1. SrCa₃Pt₈ in Cm, No. 8, La(Ca) defect (next to 1 Ca, 12 Pt and 3 Sr), 1 in 9: DFT-r2SCAN substitution energy -0.47 eV